Within PBEsol ΔSCF on r²SCAN+rVV10 geometries, a surface Co atom (bonded to 9 Co, and to O of the adsorbate; 0.1 Å above the adsorbate-free surface's top heavy atom; one of 2 alike) beside intact adsorbed acetic acid on adsorbate-free Co (0001) facet (coverage 1.19 per nm²) (remark: about the mean of a spin-split line) is found to have a Co 2p3/2 core-level shift with respect to the substrate line of -0.24 eV.